Computed values

Compound & Space group & Case & Theory & Remark & Result \\
\hline
ordered Mg0.25Zn0.75O(010) surface & Cm & 4.9 Å thick film & PBE0@PBE & - & electron affinity 3.27 eV \\
BeZn4Se5 & I-4m2 & - & PET-OMat-S (machine-learned potential) & - & energy of formation -0.71 eV per atom \\
rutile-type zirconium oxide(001) surface & - & 6.5 Å thick film & LAK & - & ionization potential 6.83 eV \\
GeSi3O8 & C2/m & neutral Ge-on-Si antisite (site 2 of 2), 36-atom cell, from the pure elements & DFT (PBEsol) & - & defect formation energy 3.33 eV \\
aluminium arsenide & I-4m2 & point defect Se_As, -1% (001) epitaxial strain, dopant fraction 1/27 & PBE+D3(BJ) & doubtful: it includes the strain energy of another functional's geometry & substitution energy 0.24 eV \\
SnGeSSe & Pmc21 & ultrathin sheet, 2-layer stack & HSE06@PBE & - & theoretical band gap 1.34 eV \\
ordered WS1.5Se0.5 & Cm & ultrathin sheet, number of layers: 1 & PBE+D3(BJ) & - & cleavage energy 0.56 J/m² \\
rhombohedral antimony(III) selenide & R-3m & ultrathin sheet, 3-layer stack & PBE+D3(BJ) & - & mean distance to the nearest neighbour 2.830 Å; height between the outermost atoms 25.63 Å; mean spacing of the layers 9.387 Å \\
GaAsP2Se6 & R3 & ultrathin sheet, number of layers: 1 & HSE06@PBE & - & theoretical smallest direct gap 1.815 eV \\
Mg4Zn3CdTe8 & R3m & - & DFT (PBEsol) & - & bulk modulus 41 GPa \\
Ga2AlAs3 & P3m1 & (11-20) surface, 6.0 Å film & PBE+D3(BJ) & - & ionization potential 5.10 eV \\
Hf3Ge2 & P4/mbm & point defect Zr_Hf (4-fold site), with 16.7% zirconium & DFT-LDA & - & density of states within about 0.4 eV of the Fermi level 0.651 states/eV per atom \\
MnBi2Te4 & R-3m & ultrathin sheet, 2-layer stack & r2SCAN+rVV10 & - & ionization potential 4.74 eV \\
SnSi3CGe3 & R3m & point defect Vac_Ge^{0} (site 1 of 3), supercell of 32 atoms & GFN1-xTB (tight binding) & - & density of states within about 0.4 eV of the Fermi level 0.317 states/eV per atom \\
Zn5CdS2Se4 & R3 & - & Stillinger-Weber (force field) & - & bulk modulus 77 GPa \\
AlB2P3 & P3m1 & point defect Pb_Al, substitution level 1/4 & rSCAN & doubtful & net spin moment of the cell 0.452 μB; largest spin moment on one atom 0.058 μB \\